Computed values

HSE06 predicts that the (001) surface of SrSeO4 (I41/a) (9.1 Å film) has an E_surf of 0.4 J/m². HISS gives the (010) surface of Ta5W (Cmmm) (13.8 Å film) (remark: doubtful: it includes the strain energy of another functional's geometry) an E_surf of 2.9 J/m². r²SCAN predicts that Zn2SeTe(110) (I-42d) (t_film = 14.5 Å) has an E_surf of 0.4 J/m². PBEsol predicts that the (11-20) surface of MgCd2Sn2Se5 (R3m) (6.1 Å film) has an E_surf of 0.6 J/m². r²SCAN predicts that the (100) surface of SrAg2Te2 (I4/mmm) (4.2 Å film) has an E_surf of 0.4 J/m². HSE06 predicts that Sn4MgTe5(11-20) (R-3m) (t_film = 6.6 Å) (remark: doubtful: it includes the strain energy of another functional's geometry) has an E_surf of 0.4 J/m². HSE12s gives orthorhombic IrV(100) (t_film = 11.5 Å) (remark: doubtful: it includes the strain energy of another functional's geometry) an E_surf of 3.8 J/m². optB86b-vdW gives L12 NiFe3(111) (t_film = 4.0 Å) (remark: doubtful: it includes the strain energy of another functional's geometry) an E_surf of 2.5 J/m². r²SCAN predicts that VW2Ta2C5(110) (I4/mmm) (t_film = 8.7 Å) has an E_surf of 1.4 J/m². PBEsol gives Al8Rh2Fe(001) (Immm) (t_film = 10.7 Å) (remark: not the ground state) an E_surf of 1.8 J/m². MS0 gives HgRbBr3(110) (C2/m) (t_film = 8.3 Å) (remark: doubtful: it includes the strain energy of another functional's geometry) an E_surf of 0.1 J/m². HISS+SOC predicts that AlAg2Ba(10-10) (R-3m) (t_film = 7.9 Å) (remark: doubtful: it includes the strain energy of another functional's geometry) has an E_surf of 0.9 J/m². PBEsol predicts that the (100) surface of ScMnPt2 (I4/mmm) (4.1 Å film) has an E_surf of 1.8 J/m². r²SCAN predicts that a (010) slab of lithium aluminum selenide (LiAlSe2) (Pna2_1) (t_film = 12.4 Å) has an E_surf of 0.5 J/m². PBEsol gives the (110) surface of Y2Cu2Ga (Cmmm) (3.9 Å film) an E_surf of 1.5 J/m². PBEsol predicts that Mo3Ti3Ge2Si(10-10) (P-62m) (t_film = 6.0 Å) has an E_surf of 2.3 J/m². r²SCAN predicts that the (010) surface of Ga2PSb (C2/m) (3.7 Å film) has an E_surf of 0.4 J/m². HISS predicts that Au2SrSiSe4(010) (I222) (t_film = 7.7 Å) (remark: doubtful: it includes the strain energy of another functional's geometry) has an E_surf of 0.4 J/m². HISS predicts that RuTa11(001) (Immm) (t_film = 20.6 Å) (remark: doubtful: it includes the strain energy of another functional's geometry) has an E_surf of 2.9 J/m². HSE06 predicts that Co5Fe(110) (P4/mmm) (t_film = 3.5 Å) (remark: doubtful: it includes the strain energy of another functional's geometry) has an E_surf of 1.9 J/m². r²SCAN predicts that Ni2PdB(001) (Cmcm) (t_film = 6.6 Å) has an E_surf of 2.2 J/m². HISS gives Zn2Au2Pd5(010) (C2/m) (t_film = 7.9 Å) (remark: doubtful: it includes the strain energy of another functional's geometry) an E_surf of 1.3 J/m². r²SCAN predicts that the (100) surface of HfTiBi (Pnma) (10.9 Å film) has an E_surf of 1.7 J/m². PBEsol predicts that Al3InAs3Sb(11-20) (P3m1) (t_film = 4.2 Å) has an E_surf of 0.5 J/m².